Calculated properties

[HSE06 ΔSCF on r²SCAN geometries] glassy Ga2O3, Ga atom (with a share of the trapped electrons; neighbours O at 1.89, 1.98 and 2.02 Å; nearest metal Ga at 2.52 Å; 1.69 Å from the defect) at an O vacancy (charge 0; the missing O was bonded to 3 Ga; nearest metals Ga at 1.4 Å, Ga at 1.7 Å, Ga at 2.3 Å, Ga at 3.3 Å and Ga at 3.4 Å) (remark: not checked against measurements; a learned potential made the glass; includes a lasting rearrangement of the glass): XPS chemical shift ΔE_b of the Ga 2p level relative to its mean in the defect-free film = -0.72 eV
[r²SCAN ΔSCF] amorphous Ga-Zn oxide (Ga:Zn = 5:1), Ga atom (with a share of the trapped electrons; neighbours O at 1.89, 1.90, 1.95 and 2.10 Å; nearest metal Ga at 2.38 Å; 1.45 Å from the defect) at an O vacancy with one H 3.9 Å away (charge -1; as H on metal; the missing O was bonded to 2 Ga and 2 Zn; the metals nearest to the vacant site are Ga at 1.4 Å, Ga at 1.7 Å, Ga at 2.1 Å, Ga at 3.0 Å and Ga at 3.6 Å) (remark: not checked against measurements; a learned potential made the glass; metals trap two of the electrons; without the cell's charged background, about 0.2 eV higher per unit of positive charge): XPS chemical shift ΔE_b of the Ga 2p level relative to its mean in the defect-free film = -0.84 eV